Calculated properties

At the r²SCAN level, Zn2PdMgLa (Imm2) shows a Drude plasma energy ħΩ_p of 5.22 eV, a r.m.s. Fermi speed of 6.07 ×10⁵ m/s, a ρ_0 × λ of 11.3 ×10⁻¹⁶ Ω m², an ω_p,min of 4.90 eV, a largest intraband plasma frequency of 5.45 eV and a ρ × λ (best axis) of 10.1 ×10⁻¹⁶ Ω m².